DFT results

aqueous cleavage of the Si-O bond of SiH2(SiH3)-OH (a cluster model of silicon) by water (helped by H3PO4), explicit solvation by 3 further H2O, 1 mol dm⁻³ etchant, by an associative mechanism / r²SCAN-D4/SMD//B3LYP-D4 (remark: this method missed its lab check) / largest free energy barrier at 25 °C measured from the reactants or any preceding minimum 62.5 kJ mol⁻¹ / log10 of the Eyring rate constant per bond (s⁻¹) at 25 °C and 1 M etchant 1.9
TS4 for the aqueous cleavage of the Si-O bond in the SiF3-OSiH3 cluster model of SiO2 by H3PO4, 1 further explicit water, etchant at 1 mol/L, associative path; at this point: H transfer / B3LYP-D4/C-PCM / interatomic distance r(Si-O) for the bond to the departing group 1.927 Å / imaginary frequency magnitude 481 cm⁻¹